When YRh2P2 (yttrium rhodium phosphide) (#129) is calculated with LDA, the average volume per atom is 15.3 Å³ per atom.
We ran GFN1-xTB (tight binding) on Ga2Al4P5As (Cm) (+1% biaxial strain in the (001) plane) and found that its average volume per atom is 22.1 Å³ per atom.
When intermetallic Pd5Al3 (#65) is calculated with r²SCAN, the average volume per atom is 14.3 Å³ per atom.
When intermetallic FeCoGa (#107) is calculated with BEEF-vdW, the average volume per atom is 12.3 Å³ per atom.